We ran r²SCAN+rVV10 on the band of the Si-N stretch of NH2 bonded to Si (the higher in wavenumber of 2 such; 2 modes per cell) at the reacting site after the step N-H* + Hf(NEtMe)4 → N-Hf(NEtMe)3* + HNEtMe on β-Si3N4(0001) (NH2: 6.0 nm⁻², NH: 6.0 nm⁻²) (lateral cell size 1.5 nm²) (remark: the product may have lower forms) and found that its mean length of the bonds involved in the stretch is 1.716 Å, its interatomic force constant along the bond axis, from the Cartesian Hessian is 21.3 eV/Å² and its share of the assigned vibration in the band is 72 %. When the band of the Si-O stretch of O bonded to Hf and Si (mixed with the Hf-O stretch of O bonded to Hf and Si; one mode per cell) at the reacting site before the step Hf-O-H* + Zr(NMe2)4 → Hf-O-Zr(NMe2)3* + HNMe2 (earlier: HfCl4 binds at O-H and loses Cl as HCl, then H2O replaces the grafted group's Cl with OH, releasing HCl (three times)) on α-cristobalite SiO2(101) with a single-silanol density of 4.9 nm⁻² (lateral cell size 1.6 nm²) is calculated with GGA-PBEsol, the mean length of the bonds involved in the stretch is 1.619 Å. We ran r²SCAN+rVV10 on the band of the O-H stretch of hydrogen-bonded OH bonded to two Hf (3 modes per cell) at the reacting site before the step N-H* + MoO2Cl2 → N-MoO2Cl* + HCl on aminated monoclinic HfO2(001) with 3.8 bridging NH2 and 3.8 bridging OH per nm² (lateral cell size 1.1 nm²) and found that its mean length of the bonds involved in the stretch is 0.997 Å, its interatomic force constant along the bond axis, from the Cartesian Hessian is 33.4 eV/Å² and its hydrogen-bonding distance r(H···O) is 1.71 Å.